First-principles data

- HfTi2AlC (space group P4/mmm): r2SCAN hafnium 5d occupation number per atom 3.1, occupied Hf 5d band centre relative to EF -2.75 eV, titanium 3d occupation number per atom 2.8, occupied Ti 3d band centre relative to EF -2.12 eV, aluminum 3p occupation number per atom 2.5, occupied Al 3p band centre relative to EF -2.52 eV